DFT results

DFT (PBE) predicts that ordered Na₀.₅Li₀.₅Ta₀.₅Nb₀.₅O₃ in R3, #146 (+1% biaxial strain in the (10-10) plane) has a ΔE vs. the undeformed cell of 1.312 meV/atom and a mean in-plane stress (negative in compression) of 2.071 GPa.
Tersoff (force field) gives wurtzite GaN (+1.2% biaxial strain in the (11-20) plane) a ΔE vs. the undeformed cell of 3.726 meV/atom and a mean in-plane stress (negative in compression) of 4.356 GPa.